Simulation summary

Crystal	Space group	Functional	Result
Sr2YPtO6	Fm-3m	DFT-r2SCAN	intraband plasma frequency 1.95 eV; Fermi velocity vF (rms) 2.45 ×10⁵ m/s; bulk resistivity × electron mean free path 32.9 ×10⁻¹⁶ Ω m²; spin polarization of the current -98 %
tetragonal EuZn2Sn2	P4/nmm	DFT-r2SCAN	intraband plasma frequency 4.19 eV; Fermi velocity vF (rms) 8.39 ×10⁵ m/s; bulk resistivity × electron mean free path 26.0 ×10⁻¹⁶ Ω m²; smallest intraband plasma frequency 1.07 eV; max. plasma freq. 5.07 eV; resistivity–mean free path product along the best axis 18.0 ×10⁻¹⁶ Ω m²
orthorhombic Ti3Mn2Si3	Cmcm	DFT-r2SCAN	intraband plasma frequency 1.80 eV; Fermi velocity vF (rms) 1.57 ×10⁵ m/s; bulk resistivity × electron mean free path 26.9 ×10⁻¹⁶ Ω m²; smallest intraband plasma frequency 1.51 eV; max. plasma freq. 2.24 eV; resistivity–mean free path product along the best axis 18.2 ×10⁻¹⁶ Ω m²
hexagonal CuTi4N3	P6_3/mmc	DFT-r2SCAN	intraband plasma frequency 3.45 eV; Fermi velocity vF (rms) 3.55 ×10⁵ m/s; bulk resistivity × electron mean free path 15.5 ×10⁻¹⁶ Ω m²; smallest intraband plasma frequency 3.07 eV; max. plasma freq. 3.62 eV; resistivity–mean free path product along the best axis 14.0 ×10⁻¹⁶ Ω m²
cubic Cr6RuSi	Pm-3	DFT-r2SCAN	intraband plasma frequency 0.84 eV; Fermi velocity vF (rms) 1.55 ×10⁵ m/s; bulk resistivity × electron mean free path 121 ×10⁻¹⁶ Ω m²
trigonal K3BiOs2O9	P-3m1	DFT-r2SCAN	intraband plasma frequency 2.18 eV; Fermi velocity vF (rms) 2.65 ×10⁵ m/s; bulk resistivity × electron mean free path 30.3 ×10⁻¹⁶ Ω m²; smallest intraband plasma frequency 0.56 eV; max. plasma freq. 2.64 eV; resistivity–mean free path product along the best axis 20.7 ×10⁻¹⁶ Ω m²
tetragonal La3Pd2B2N3	I4/mmm	DFT-r2SCAN	intraband plasma frequency 4.04 eV; Fermi velocity vF (rms) 5.02 ×10⁵ m/s; bulk resistivity × electron mean free path 16.1 ×10⁻¹⁶ Ω m²; smallest intraband plasma frequency 3.12 eV; max. plasma freq. 4.42 eV; resistivity–mean free path product along the best axis 12.9 ×10⁻¹⁶ Ω m²
TiNbGa	P63/mmc	DFT-r2SCAN	intraband plasma frequency 3.41 eV; Fermi velocity vF (rms) 4.31 ×10⁵ m/s; bulk resistivity × electron mean free path 19.2 ×10⁻¹⁶ Ω m²; smallest intraband plasma frequency 2.92 eV; max. plasma freq. 4.23 eV; resistivity–mean free path product along the best axis 12.0 ×10⁻¹⁶ Ω m²